Within B3LYP-D4/C-PCM, the GaSb model cluster GaCl<sub>2</sub>(H<sub>2</sub>O)-SbH<sub>2</sub> at the third transition state of its gallium–antimony bond cleavage by HBr in aqueous medium (3 further explicit waters, etchant at 1 mol/L, its parts already together, a path on which the metal first binds the new group; at this point: Ga-Sb breaks) (remark: the vibrations don't confirm a saddle) is found to have a Ga–Sb_LG distance (LG: leaving group) of 3.298 angstrom and a modulus of the imaginary frequency ω<sub>i</sub> of 26 cm⁻¹.